Simulation summary

| Crystal | Case | Functional | Result |
|---|---|---|---|
| initially bare Al(111), then modified (added O: 10.9 per nm²) | recoil ejection of O from the surface, kick along the outward normal to the O atom, which has 3 O-Al bonds to the surface and lies 0.02 Å below the highest atom, 0.83 nm² cell at 0 K, one trajectory after a recoil of 10.81 eV | r2SCAN molecular dynamics | height gained by the oxygen atom after 57.97 fs 3.54 angstrom; height gained by the oxygen atom after 73.2 fs 4.06 angstrom |
| bare hexagonal La2O3(0001) | recoil ejection of O from the surface, kick along the outward normal to the O atom, which has 3 O-La bonds to the surface and is outermost, 1.20 nm² cell at 0 K, one trajectory after a recoil of 10.56 eV | r2SCAN molecular dynamics | height gained by the oxygen atom after 48.08 fs 3.56 angstrom; height gained by the oxygen atom after 57.44 fs 4.01 angstrom |
| W(110)-(2×1)-O, 0.5 ML O in threefold hollow sites | recoil ejection of O from the surface, θ = 25° from the outward normal, φ random over open azimuths, highest atom O with 3 O-W surface bonds, ER = 8.207 eV, 1.13 nm² cell, T = 0 K, one trajectory | r2SCAN molecular dynamics | height gained by the oxygen atom after 6.62 fs 0.56 angstrom; height gained by the oxygen atom after 13.71 fs 1.03 angstrom; height gained by the oxygen atom after 25.24 fs 1.54 angstrom; height gained by the oxygen atom after 40.36 fs 2.01 angstrom; height gained by the oxygen atom after 61.8 fs 2.51 angstrom; height gained by the oxygen atom after 88.57 fs 3.05 angstrom |